Formula & System & Functional & Remark & Result \\
\hline
4H-SiC & nearest-neighbor N_{i}–As_{Si} pair, 4H polytype, charge 0, C1 symmetry, local vibrational mode: the highest of 2, an asymmetric C-N-Si stretch & r2SCAN & - & proportion of the vibrational mode's kinetic energy localised on the nitrogen of the defect 0.64; fraction of the mode's kinetic energy on a C atom 1.42 Å from the defect's N atom 0.29; fraction of the mode's kinetic energy on a Si atom 1.65 Å from the defect's N atom 0.05; angle of the mode eigenvector to the crystallographic c axis at the defect's nitrogen atom 68 deg \\
GaN & nearest-neighbor V_{N}–B_{Ga} pair, charge +1, C3v symmetry, local vibrational mode: the highest of 5, 2-fold degenerate & r2SCAN & - & proportion of the vibrational mode's kinetic energy localised on the boron of the defect 0.67; fractional contribution to the mode's kinetic energy from the largest contributor of 3 nitrogen atoms 1.53 Å from the defect's boron 0.10; mode kinetic energy fraction on N at 1.53 Å from the defect B atom (2nd highest value among 3 such neighbors) 0.10; mode kinetic energy fraction on N at 1.53 Å from the defect B atom (3rd highest value among 3 such neighbors) 0.08 \\
InP & nearest-neighbor P_{In}–Mg_{In} pair, charge -1, C1 symmetry, local vibrational mode: the 5th highest of 14 found about its light atoms, mostly of atoms other than the defect's P and Mg, in a phonon gap & r2SCAN & further local modes may be missing & proportion of the vibrational mode's kinetic energy localised on one phosphorus atom 2.26 Å from the defect's phosphorus 0.45; proportion of the vibrational mode's kinetic energy localised on one phosphorus atom 2.28 Å from the defect's phosphorus 0.18; proportion of the vibrational mode's kinetic energy localised on one phosphorus atom 2.23 Å from the defect's phosphorus 0.05; mode KE fraction on one nearby P 0.02 \\